Calculated properties

* the reaction AlH3(N(CH3)3)* → AlH3* + N(CH3)3* on Rh(111) precovered with 1.3 hfac per nm², 1.57 nm² cell, hfac: hexafluoroacetylacetonate: RPBE//rev-vdW-DF2 (remark: it may split as it lands; only an estimate, as no saddle converged) activation energy from the adsorbed reactant 2.81 eV